Calculated properties

crystal & symmetry & theory & result \\
\hline
Mn2ScZrS6 & R3 & r²SCAN & Sc atomic magnetic moment μ(Sc) 0.05 μ_B; Zr atomic magnetic moment μ(Zr) 0.07 μ_B \\
Ca2Pt2Sb & C2/c & r²SCAN & real part ε1 of the complex permittivity for 633 nm light 4.5; imaginary part of the dielectric function at 633 nm 15 \\
SrCuAuSn2 & I-4m2, #119 & r²SCAN & shortest Au–Sn bond length 2.69 Å; shortest Cu–Sn bond length 2.69 Å; shortest Sr–Sn bond length 3.58 Å \\
C13H12AlCl3N2 & P-1, #2 & r2SCAN+rVV10 shifted to the HSE06 gap & photon energy at which the direct absorption coefficient reaches 1 μm⁻¹ 4.01 eV; calculated optical absorption onset relative to Eg 0.00 eV; photon energy at which the direct absorption coefficient reaches 10 μm⁻¹ 4.08 eV; direct-transition absorption coefficient α(589 nm) 0.00 per μm; limiting efficiency of a 0.5-micrometre-thick solar cell based on the direct absorption spectrum 0.0 % \\
Cs2NpBr8 & C2/m, #12 & r2SCAN+rVV10 & in-plane electron effective mass 5.1 mₑ; electron DOS effective mass 5.5 mₑ; conduction band effective density of states Nc at 300 K 3.3e+20 cm⁻³; CB1–CB2 separation within the CBM spin channel 0.04 eV; exchange splitting between the conduction band minima of the two spin channels 0.63 eV; mh 6.2 mₑ \\
Ni9ZnSn2 & P4/mmm, #123 & r²SCAN & K0 188 GPa \\
NbFe2 & Fd-3m & r²SCAN & magnetic moment 1.48 μB per atom \\
Au2In2Bi & Cmc21, #36 & r²SCAN & hyperbolic window width 0.00 eV; interband ε2 averaged over 800–2500 nm 80 \\